## Sc2PN (P4/mmm)
r2SCAN results
density: 3.658 g/cm^3
mean nearest-neighbor separation: 2.475 angstrom
N–neighbour distance averaged over the 6 closest atoms: 2.483 angstrom
P–neighbour distance averaged over the 6 closest atoms: 2.483 angstrom

## Ba3TiSn2O9 (#164), lead atom occupying a tin lattice site (PbSn), 1 out of 4
r2SCAN results
energy of substitution: 2.89 eV

## Y2NiZn7 (#115), neutral interstitial zinc (Zn(i)), 30 atoms/cell
OFR2 results
near-Fermi-level density of states (DOS, window half-width ≈ 0.4 eV): 0.538 states/eV per atom

## SrCaAl4Po8 (P422)
PBEsol results
longitudinal acoustic velocity (polycrystalline average): 2.732 km/s
speed of sound (shear waves, polycrystal): 1.531 km/s
θ_D from the mean sound velocity: 156.7 K

## ordered Ba0.75Sr0.25Mg2 (#156), potassium atom occupying a barium lattice site (KBa) (next to 3 Ba, 12 Mg and 1 Sr), 1 out of 9
r2SCAN+SOC results
remark: doubtful: it includes the strain energy of another functional's geometry
energy of substitution: 0.74 eV

## Mg2Au4AgAl (#166), (11-20) facet, 6.8 Å thick
r2SCAN results
near-Fermi-level density of states (DOS, window half-width ≈ 0.2 eV): 0.365 states/eV per atom

## Y2Sc3InN6 (P3m1), C substituting for N (site 2 of 6), 1 in 18
r2SCAN results
cell length a: 3.321 angstrom
c lattice constant: 16.08 angstrom
average distance from the dopant site to its 6 nearest neighbors: 2.327 angstrom
relative change in mean atomic volume: 0.688 %

## Ag3SF2 (#12)
HSE12 results
near-Fermi-level density of states (DOS, window half-width ≈ 0.4 eV): 0.186 states/eV per atom

## Ta2NbRu3 (#123)
r2SCAN results
cell length a: 3.067 angstrom
c lattice constant: 10.17 angstrom
density: 13.16 g/cm^3
mean nearest-neighbor separation: 2.695 angstrom
smallest interatomic separation: 2.635 angstrom

## GaGe3C3N (#6)
r2SCAN results
mean atomic volume: 11.8 Å³ per atom

## YRhZn2Cd2 (#44)
PBEsol results
remark: doubtful: the cell is unstable against strain in DFT
bulk modulus B: 107 GPa

## SnGeSiO6 (#149), (11-20) facet, 9.6 Å thick
HSE06 results
ionisation energy: 8.98 eV

## CaYAgS3 (#11), (001) facet, 8.8 Å thick
HSEsol results
calculated E_g^dir: 2.210 eV

## TiRh2Al (I4/mmm)
PBEsol results
bulk modulus B: 216 GPa

## Ca2YCu4Ge4 (#12), hafnium atom occupying a calcium lattice site (HfCa), 1 out of 6
SOGGA11 results
near-Fermi-level density of states (DOS, window half-width ≈ 0.4 eV): 0.349 states/eV per atom

## ordered Cd0.4Zn0.6S (#8), (010) facet, 7.8 Å thick
r2SCAN+D3(BJ) results
ionisation energy: 6.28 eV

## Mg4RhPd2Au (#166)
r2SCAN results
mean atomic volume: 15.8 Å³ per atom

## Tl2CdGeS4 (I-42m), (001) surface, 13.0 Å film
HSE06 results
ionisation energy: 5.86 eV

## Ta5Pt (#65)
EAM (force field) results
remark: without LO-TO splitting
maximum zone-center phonon frequency (no LO-TO splitting): 162 cm-1

## TaSn2 (#140), (101) facet, 8.6 Å thick
rVV10 results
near-Fermi-level density of states (DOS, window half-width ≈ 0.2 eV): 0.554 states/eV per atom

## tetragonal perovskite SrHfO3, titanium atom occupying a strontium lattice site (TiSr), 1 out of 8
LDA results
remark: doubtful: it includes the strain energy of another functional's geometry
energy of substitution: 4.69 eV

## CuPt-ordered In2PAs (R3m), (11-20) surface, 6.3 Å film
r2SCAN results
specific surface energy: 0.68 J/m^2

## PtNi2Cu3Al6 (I4mm), In substituting for Al (next to 6 Al, 2 Cu, 4 Ni and 2 Pt), 16.7% In
HSE12s results
near-Fermi-level density of states (DOS, window half-width ≈ 0.4 eV): 0.205 states/eV per atom

## RuRhNi2 (#119), (100) facet, 5.4 Å thick
r2SCAN+rVV10 results
vacuum work function: 5.02 eV

## Y3Pd3Ag2 (#193)
PET-OMAD-S (machine-learned potential) results
mean atomic volume: 20.5 Å³ per atom

## MgLa2PtO6 (P21/c), (010) surface, 8.5 Å film
r2SCAN+D3(BJ)-ATM results
electron affinity χ: 4.64 eV

## ordered Hf0.4Zr0.6C (#12), (100) facet, 4.7 Å thick
HSE06 results
calculated bandgap energy: 0.00 eV

## Hf2Ti3C4 (#12), oxygen atom occupying a carbon lattice site (OC) (next to 1 Hf and 5 Ti), 1 out of 12
MACE-MPA-0 (machine-learned potential) results
energy of substitution: -3.53 eV

## CsCdAs (#129)
PET-OMAD-S (machine-learned potential) results
remark: without LO-TO splitting
maximum zone-center phonon frequency (no LO-TO splitting): 162 cm-1

## Hf2As (P31m), Sb substituting for As (site 1 of 2), 1 in 9
r2SCAN+rVV10 results
energy of substitution: 1.74 eV

## Cu2AlBSe4 (#82), germanium atom occupying a boron lattice site (GeB), 1 out of 4
r2SCAN results
cell length a: 5.476 angstrom
c lattice constant: 10.68 angstrom
average distance from the dopant site to its 4 nearest neighbors: 2.503 angstrom
relative change in mean atomic volume: 4.160 %

## NiPdAu4Sn8 (#12)
SG4 results
near-Fermi-level density of states (DOS, window half-width ≈ 0.4 eV): 0.426 states/eV per atom